- Mg2SbN (R-3m, #166), using the Mg2BiN cell parameters: PET-OMat-S (machine-learned potential) (remark: without LO-TO splitting) highest zone-center phonon frequency 420 cm-1
- hcp Ru, under uniaxial strain of +1.5% in the [11-20] direction: EAM (force field) (remark: without LO-TO splitting) highest zone-center phonon frequency 335 cm-1